First-principles data

## tetragonal TiZr2 [I4/mmm]
DFT (PBEsol) results
remark: doubtful: it relaxed to a cell whose proportions differ from the given one's by over 8%
mean atomic volume: 20 A^3/atom

## monoclinic Ca2Cu4Te3Se [Cm], at 6 GPa
SevenNet-l3i5 (machine-learned potential) results
mean atomic volume: 21 A^3/atom

## monoclinic SnSi3 [P2/m]
r2SCAN meta-GGA results
mean atomic volume: 23 A^3/atom

## tetragonal BaCa2La [P4/mmm]
MS1 results
mean atomic volume: 47 A^3/atom

## orthorhombic ScCoIr2B2 [Cccm]
PET-OMat-S (machine-learned potential) results
mean atomic volume: 12 A^3/atom

## tetragonal TiPd5Zn [P4/mmm]
TPSS results
mean atomic volume: 15 A^3/atom

## monoclinic InAl3Ga3P4Sb3 [Cm], (001)-plane biaxial strain: +3%
HSE06 hybrid DFT results
mean atomic volume: 25 A^3/atom

## V4CrW [P2/m]
MACE-MPA-0 (machine-learned potential) results
mean atomic volume: 14 A^3/atom